First-principles data

formula & symmetry & case & method & remark & result \\
\hline
monoclinic ZrO2 & P21/c & Hf on Zr's site next to Ti on Zr's site, charge -2, spin 1, about C1 symmetry, nucleus: O with 2 Zr at 2.11 to 2.23 Å, 1 Hf at 2.15 Å and 1 Ti at 2.25 Å, 2.25 Å from the atom with the most spin & r²SCAN on HSE06 geometries & - & eQV_zz/h at the ¹⁷O nucleus 0.36 MHz; Voronoi atomic spin population ρ 0.037 electrons \\
wurtzite ZnO & P63mc & Cu–Mg complex (Cu(Zn)–Mg(Zn)), charge +1, spin 1, about C1 symmetry, nucleus: O with 1 Cu at 1.89 Å and 3 Zn at 2.03 to 2.04 Å, 1.89 Å from the atom with the most spin & r²SCAN on HSE06 geometries & - & eQV_zz/h at the ¹⁷O nucleus -4.05 MHz; Voronoi atomic spin population ρ 0.233 electrons \\
HfO2 & Pca21 & Sc on Hf's site next to Si on Hf's site, charge -2, spin 1/2, about C1 symmetry, nucleus: O with 1 Si at 1.69 Å, 1 Sc at 2.13 Å and 1 Hf at 2.17 Å, 1.69 Å from the atom with the most spin & HSE & the electron may be partly the host's own; the sign means little, as η is near 1 & eQV_zz/h at the ¹⁷O nucleus -3.04 MHz; EFG asymmetry parameter η 0.98 \\
4H-SiC & - & Ge–O complex (Ge(Si)–O(C)), 4H polytype, charge +1, spin 1/2, on the hexagonal site of C and the quasi-cubic site of Si, about Cs symmetry, nucleus: O with 3 Si at 1.83 to 1.85 Å, part of the defect, 2.56 Å from the atom with the most spin & r²SCAN on HSE06 geometries & - & eQV_zz/h at the ¹⁷O nucleus 6.28 MHz; Voronoi atomic spin population ρ 0.121 electrons \\
α-quartz SiO2 & P3221 & Sn on Si's site next to interstitial Cu, charge +2, spin 1/2, about C1 symmetry, nucleus: O with 2 Si at 1.65 to 1.67 Å and 1 Cu at 2.22 Å, 2.22 Å from the atom with the most spin & PBEsol on HSE06 geometries & the sign means little, as η is near 1 & eQV_zz/h at the ¹⁷O nucleus -4.21 MHz \\
cassiterite (SnO2) & - & substitutional Cd on the Sn site (Cd(Sn)), charge +1, spin 3/2, about C1 symmetry, nucleus: O with 2 Sn at 2.02 to 2.06 Å and 1 Cd at 2.14 Å, 2.76 Å from the atom with the most spin & r²SCAN on HSE06 geometries & - & eQV_zz/h at the ¹⁷O nucleus 7.85 MHz; Voronoi atomic spin population ρ 0.217 electrons \\
rutile (TiO2) & - & substitutional Zn on the Ti site (Zn(Ti)), charge -1, spin 1/2, about Cs symmetry, nucleus: O with 3 Ti at 1.91 to 2.04 Å, 2.77 Å from the atom with the most spin, mean of 2 alike & r²SCAN on HSE06 geometries & this charge is never the stable one & eQV_zz/h at the ¹⁷O nucleus 1.40 MHz; Voronoi atomic spin population ρ 0.024 electrons \\
alpha-Al2O3 & - & C–Ga complex (C(Al)–Ga(Al)), charge +3, spin 1, about C1 symmetry, nucleus: O with 4 Al at 1.87 to 2.07 Å, 2.44 Å from the atom with the most spin & DD-PBE0 on HSE06 geometries & the sign means little, as η is near 1 & eQV_zz/h at the ¹⁷O nucleus 0.90 MHz \\
cubic Y2O3 & Ia-3 & substitutional Zn on the Y site (Zn(Y)), charge +1, spin 1, on the Y site with 6 O at a mean 2.28 Å, about C2 symmetry, nucleus: O with 4 Y at 2.24 to 2.38 Å, 2.8 Å from the atom with the most spin, mean of 2 alike & DD-PBE0 on HSE06 geometries & a lower, rearranged state exists; the sign means little, as η is near 1 & eQV_zz/h at the ¹⁷O nucleus -1.04 MHz \\
hafnon (HfSiO4) & - & F–P complex (F(O)–P(Si)), charge +1, spin 1/2, about Cs symmetry, nucleus: O with 1 P at 1.54 Å and 2 Hf at 2.26 Å, 1.54 Å from the atom with the most spin & r²SCAN on HSE06 geometries & this charge is never the stable one & eQV_zz/h at the ¹⁷O nucleus -5.12 MHz; Voronoi atomic spin population ρ 0.083 electrons \\
beta-Ga2O3 & - & Sn–Zn complex (Sn(Ga)–Zn(Ga)), charge +1, spin 1/2, on the Ga site with 4 O at a mean 1.84 Å and the Ga site with 6 O at a mean 2.00 Å, about Cs symmetry, nucleus: O with 1 Zn at 2.02 Å and 2 Ga at 2.05 Å, with the most spin & r²SCAN on HSE06 geometries & - & eQV_zz/h at the ¹⁷O nucleus -11.4 MHz; Voronoi atomic spin population ρ 0.750 electrons \\
MgO & Fm-3m & Al on Mg's site next to B on Mg's site, charge +1, spin 1/2, about Cs symmetry, nucleus: O with 1 Al at 1.91 Å and 4 Mg at 1.99 to 2.17 Å, 2.76 Å from the atom with the most spin, mean of 2 alike & DD-PBE0 on HSE06 geometries & the sign means little, as η is near 1 & eQV_zz/h at the ¹⁷O nucleus -2.61 MHz \\
hexagonal La2O3 & P-3m1 & Ge on La's site next to Si on La's site, charge +1, spin 1/2, about C1 symmetry, nucleus: O with 1 Ge at 1.87 Å and 5 La at 2.76 to 3.01 Å, 1.87 Å from the atom with the most spin & r²SCAN on HSE06 geometries & this charge is never the stable one & eQV_zz/h at the ¹⁷O nucleus -4.55 MHz; Voronoi atomic spin population ρ 0.136 electrons \\
zircon (ZrSiO4) & - & F–H complex (F(O)–H(i)), charge -1, spin 1/2, about C1 symmetry, nucleus: O with 1 Si at 1.61 Å and 2 Zr at 2.20 to 2.23 Å, 2.23 Å from the atom with the most spin & PBEsol on HSE06 geometries & the sign means little, as η is near 1 & eQV_zz/h at the ¹⁷O nucleus -2.39 MHz \\
ordered Hf0.5Zr0.5O2 & Pc & substitutional Zn on the Hf site (Zn(Hf)), polar orthorhombic phase, Hf and Zr in alternate (001) planes, charge -1, spin 1/2, about C1 symmetry, nucleus: O with 1 Hf at 2.00 Å, 1 Zr at 2.09 Å and 1 Zn at 2.16 Å, 2.68 Å from the atom with the most spin & PBEsol on HSE06 geometries & this charge is never the stable one; the sign means little, as η is near 1 & eQV_zz/h at the ¹⁷O nucleus -1.43 MHz \\
tetragonal GeO2 & - & As–As complex (As(Ge)–As(Ge)), charge +1, spin 1/2, about C2v symmetry, nucleus: O with 2 Ge at 1.87 to 1.88 Å and 1 As at 1.94 Å, 1.94 Å from the atom with the most spin, mean of 2 alike & r²SCAN on HSE06 geometries & this charge is never the stable one & eQV_zz/h at the ¹⁷O nucleus 8.21 MHz; Voronoi atomic spin population ρ 0.069 electrons \\
tetragonal SrTiO3 & I4/mcm & Mo on Ti's site, charge 0, spin 1, about C4h symmetry, nucleus: O with 2 Ti at 1.92 to 1.98 Å and 3 Sr at 2.75 to 2.77 Å, 4.37 Å from the atom with the most spin, mean of 8 alike & r²SCAN on HSE06 geometries & some of the distortion may be the host's own & eQV_zz/h at the ¹⁷O nucleus -0.87 MHz; Voronoi atomic spin population ρ 0.003 electrons \\